MACE-MPA-0 (machine-learned potential) gives orthorhombic CuAu5In2 [#25] a lowest ω_opt(Γ) (< 0 if imaginary) of 35.75 cm-1.

r2SCAN meta-GGA gives tetragonal Mo2Ni [#140] (on the lattice of Nb2Ni) a density of states within about 0.2 eV of the Fermi energy of 1.038 states/eV per atom.

r2SCAN meta-GGA gives monoclinic Ba3Cu6SiGe2 [#12] (C2/m order with 67% unlike pairs) a density of states within about 0.4 eV of the Fermi energy of 0.404 states/eV per atom.

r2SCAN meta-GGA gives FeAl [Pm-3m] (+2% uniaxial strain along [110]) a total magnetic moment per atom of 0.4 μB per atom.

DFT (PBEsol) gives monoclinic Ni2Ag2Cu3Al3 [#8] a mean atomic volume of 14 A^3/atom.

PET-MAD-S 1.6 (machine-learned potential) gives tetragonal Ti5Pt3 [#115] a bulk modulus B0 of 169 GPa.

r2SCAN+rVV10 predicts that tetragonal SrLuFe2O5 [#123] has a total magnetic moment per atom of 0.9 μB per atom.

GLLB-SC predicts that trigonal Zn2Mg2SSe3 [#156] has a calculated band gap of 3.1 eV.

HSE06 hybrid DFT gives Ba2SeH2 [I4/mmm] (+1.6% uniaxial strain along [100]) an electron effective mass of 0.46 mₑ.

r2SCAN+rVV10 gives trigonal Co3CuAl4 [#156] (on the lattice of Co3CuIn4) (remark: doubtful: a control may not isolate what it is meant to, or may not be quite as described) a mean nearest-neighbour distance of 2.528 Å and an average Al-site bond length (first coordination sphere) of 2.853 Å.

r2SCAN meta-GGA gives tetragonal Ag2CuAu2 [#107] a ΔEf of 0.0 eV atom⁻¹.

DFT (PBEsol) gives tetragonal MnBr2 (manganese(II) bromide) [#125] (remark: doubtful: differences from other cells or methods may come from unequal k-meshes, smearings or other settings) a maximum site-projected spin moment of 4.537 μB. When MnBr2 (CdI2 type, P-3m1) is measured, the ordered moment is 5 μB (for Mn).

PET-OMAD-S (machine-learned potential) predicts that Y2S2Te [I4/mmm] (remark: doubtful: the cell is unstable against strain in DFT) has a c11 of 71.10 GPa, a c12 of 46.52 GPa, a c13 of 19.73 GPa, a c33 of 90.88 GPa and a c44 of -23.48 GPa.

r2SCAN meta-GGA gives TiCuB [P-3m1] (-3% biaxial strain in the (0001) plane) a lattice strain Δd/d0 of the (0001) planes of 2.797 %.

PET-OMat-S (machine-learned potential) gives tetragonal Ir2AgCuAl2 [#99] a ΔEf of -0.4 eV atom⁻¹.

r2SCAN meta-GGA predicts that orthorhombic ZrCrAs [#62] has a calculated density of 7.169 g/cm³, a mean nearest-neighbour distance of 2.613 Å, a lattice parameter a of 6.624 Å, a b lattice parameter of 3.862 Å, a lattice parameter c of 7.901 Å and an average distance from the As site to its 9 nearest neighbors of 2.692 Å.

r2SCAN meta-GGA gives orthorhombic Sc2Pt3Pd3 [#47] (remark: doubtful: two programs disagree under PBEsol) an index of refraction at 193 nm of 1.092.

MS2 predicts that rhombohedral CaScSeS [#160] has a density of states within about 0.2 eV of the Fermi energy of 0.435 states/eV per atom and a mean Fermi velocity ⟨vF⟩ of 4.890 10⁵ m/s.

DFT-LDA gives Ag3TiF7 [R3m] an electron effective mass of 0.64 mₑ.

DFT (PBEsol) predicts that orthorhombic IrPt2NiAl4 [#65] has a mean atomic volume of 13 A^3/atom.

r2SCAN meta-GGA predicts that gamma-MoC [P-6m2] has a mean atomic volume of 10 A^3/atom.

DFT (PBEsol) gives orthorhombic CoAsS (cobalt sulfarsenide) [#31] an optical reflectance for 589 nm light of 51.03 %, an index of refraction at 589 nm of 4.957, an optical extinction coefficient at a wavelength of 589 nm of 2.237, an index of refraction at 193 nm of 1.427 and an optical extinction coefficient at a wavelength of 193 nm of 1.967.

r2SCAN meta-GGA predicts that Ba4TiRuO8 [Cmmm] has a calculated density of 6.356 g/cm³, a mean nearest-neighbour distance of 2.200 Å, a lattice parameter a of 5.719 Å, a b lattice parameter of 13.21 Å, a lattice parameter c of 5.715 Å and an average distance from the Ba site to its 9 nearest neighbors of 2.804 Å.

r2SCAN+rVV10 predicts that NbRu3 [I4/mmm] (-2.4% uniaxial strain along [001]) has a calculated band gap of 0.0 eV. In the lab, unstrained NbRu3 (phase not stated) shows a band gap of 0 eV (a metal, no gap).